Calculated properties

At the DFT-HSE06 level, an O vacancy near the interface of amorphous Al2O3 on β-Ga2O3(-201) (0.8 Å into the β-Ga2O3 from interface 2, at a site bonded to 3 Ga, Fermi level at the VBM of β-Ga2O3, against O2 molecules) (remark: one site in one model; includes a wider rearrangement of the stack; not checked against measurements) shows a formation energy (charge +2) of -1.91 eV.

At the transition-state theory on r2SCAN+rVV10 level, the etch step SF6(g) → 3 F (each on 1 Si) + SF3 (near the surface, with no covalent bond to it), where the SF3 is held as a cation (SF6 breaking its S-F bond) on bare CoSi2(111), ending in a Si-Co-Si trilayer (1.10 nm² cell) (remark: not checked against measurements) shows a log10 of the rate of crossing the barrier in s⁻¹ (from the gas at 1 Torr, per free site, 25 °C) of -3.9, a log10 of the rate of crossing the barrier in s⁻¹ (from the gas at 1 Torr, per free site, 250 °C) of -0.7, a log10 of the rate of crossing the barrier in s⁻¹ (from the gas at 1 Torr, per free site, 600 °C) of 1.2, a log10 of the rate constant of crossing the barrier in s⁻¹ (from the adsorbed state, 25 °C) of 3.6 and a log10 of the rate constant of crossing the barrier in s⁻¹ (from the adsorbed state, 250 °C) of 7.8.

At the ωB97M-V/SMD//B3LYP-D4 level, the second transition state in the aqueous cleavage of the Si-N bond of Si(NH2)3-NHSiF3 (a cluster model of silicon nitride) by H3PO4 (3 further explicit waters, etchant at 1 mol/L, associative path; at this point: 3 H transfers) shows a Si-N Wiberg bond order (bond to the leaving group) of 0.68, an intrinsic atomic orbital charge on the central Si of 1.72 e and an intrinsic atomic orbital charge on the leaving N of -1.21 e.

According to r2SCAN-D4/SMD//B3LYP-D4, the aq. reaction producing NH3 + HfCl(OH)3 from HCl + Hf(OH)3(NH2) (pure water as a continuum only, non-dissociated solutes at 1 mol/L) (remark: checked against only a few measurements) has a Gibbs energy of reaction at 25 °C of -119.3 kJ/mol.

According to DFT-r2SCAN, Mn diffusion via vacancies in TiAlN2 in I4_1/amd (alloy with ordered site occupancy, diffusing atom at a N lattice site, forming a pair with a missing N atom) (remark: not checked against measurements) has a solute-vacancy binding energy (positive if they attract) of 0.96 eV.

According to HSE06 on r2SCAN+rVV10 geometries, a free-standing (001) film of 5 cation layers cut from polar orthorhombic (Pca21) HfO2 (polar axis c, bare, faces named by its polarization as cut) (remark: not checked against measurements; the film left that phase as it relaxed, and what it became depends on the search) has an excess energy per surface area (mean of both faces, relative to the crystal) of 1.499 J/m², an energy relative to the bulk monoclinic (P21/c) phase of 562.8 meV per cation and a vacuum level at the polarization's positive face minus that at its negative face of -0.03 eV.

According to DD-PBE0, O-site F in amorphous In-Zn mixed oxide ([In]:[Zn] = 1:5) (O site initially coordinated by four Zn (1.95, 1.96, 1.96, 2.01 Å), Fermi level at the CBM, chemical potentials from ½F2 and ½O2) (remark: a learned potential made the glass; not checked against measurements; one site in one model) has a formation energy (charge +1) of -0.53 eV.

At the r2SCAN+rVV10 level, one Pd atom on free-standing pristine monolayer 1H-WSe2, at 6% biaxial tension (where it lands) shows a Bader charge of Pd of 0.04 e, a Hirshfeld moment of Pd of 0.00 μB, a net spin moment of 0 μB, a shortest Pd-Se distance of 2.46 Å and a shortest Pd-W distance of 2.74 Å.

According to DFT-r2SCAN, Al substituting for Si at the (011) twin boundary in MnP-type NiSi (substituting for Si 2.0 Å from the boundary plane, one solute atom per 0.66 nm²) (remark: not checked against measurements) has a segregation energy from a substitutional site in bulk NiSi (negative if bound) of 0.13 eV.

According to rev-vdW-DF2//r2SCAN+rVV10, the reaction Ru(EtCp)2 → C14H17Ru* + H* (by C-H scission; Ru(EtCp)2 = bis(ethylcyclopentadienyl)ruthenium) at a full inhibitor layer of acetylacetone (enol) (bound by Hacac → C5H7O2* + ½ H2; 3.3 per nm²), less one molecule per cell, on clean Mo(110) (A = 1.54 nm² per cell) (remark: not checked against measurements) has a reaction energy (from the separated reactants to the adsorbed products) of -0.22 eV.

At the DFT-r2SCAN level, a Ga atom (bonded to 4 O; 3.79 Å from the defect) at an O vacancy holding two H (charge 0; as two H on metals; the missing O was bonded to 3 In; nearest metals In at 2.1 Å, In at 2.1 Å, In at 2.1 Å, Ga at 3.2 Å and Zn at 3.7 Å) in non-crystalline In–Ga–Zn oxide with [In]:[Ga]:[Zn] = 1:2:1 (remark: such values missed their lab check; a learned potential made the glass; the sign means little, as η is near 1) shows a quadrupole coupling C_Q of ⁷¹Ga of 18.2 MHz and a field-gradient asymmetry η of 0.90.

At the B2GP-PLYP-D3(BJ)//ωB97X-D3(BJ) level, gaseous WH6 (name: tungsten hexahydride) (remark: not checked against measurements) shows a vertical ionization energy of 10.92 eV, an adiabatic ionization energy (the cation is rearranged) of 8.66 eV, a vertical electron affinity of 0.88 eV, an adiabatic electron affinity of 1.41 eV and an anion vertical detachment energy of 2.50 eV.

According to RPBE//rev-vdW-DF2, CH3C(CH)CH3 on the (111) surface of nickel (remark: the same calculation in rev-vdW-DF2 missed its lab check) has a formation energy (against CH4(g) and H2(g)) of 4.26 eV.

According to DFT-r2SCAN, dissolved Mn in Mo2N in I41/amd (rich limits set by the pure elements or spontaneous vacancies, ignoring other compounds) (remark: this method missed its lab check; the host's order may not be its lowest; the perfect host can distort, which makes this less sure; may not be converged with the cell's size; this route is in doubt) has an equilibrium activation energy of diffusion by Mo vacancies, from its most stable site (Mo-rich) of 2.87 eV and an equilibrium activation energy of diffusion by Mo vacancies, from its most stable site (N-rich) of 2.85 eV.

According to PBEsol on r2SCAN geometries, an Ir atom inserted into amorphous Ir45Ta55 (starting positions at the largest voids, after relaxation, mean over sites) (remark: not checked against measurements; a learned potential made the glass) has a solution energy (against bulk Ir) of -0.56 eV and a solution energy at the easiest hop's saddle (against bulk Ir) of 1.04 eV.

At the PBEsol on r2SCAN geometries level, the (0001) ESF in BN in P6_3mc shows a step in an electron's potential energy across the fault (going towards the cation face) of -0.124 eV.